{"formula": "α-Al2O3", "sg": "R-3c", "case": "interstitial O, charge -2, C2 symmetry, local vibrational mode: the highest of 2", "xc": "PBEsol at r2SCAN's lattice", "remark": "its lab check passed, but had no case like this", "harmonic wavenumber (80-site cell, one k-point) [cm-1]": 950}
{"formula": "α-cristobalite SiO2(101) surface with 4.9 single silanol groups per nm²", "case": "band of the torsion of CH3 bonded to N (3 modes per cell) at the reacting site before the step O-Hf(C5H5)(NMe2)2* → O-HfH(C5H5)(NMe2)* + MeN=CH2 (earlier: HfCp(NMe2)3 binds at O-H and loses NMe2 as HNMe2), 1.6 nm² surface cell", "xc": "PBEsol", "remark": "such values missed their lab check in r2SCAN+rVV10; less sure, as it couples to atoms that were held", "harmonic wavenumber (intensity-weighted mean) [cm-1]": 310}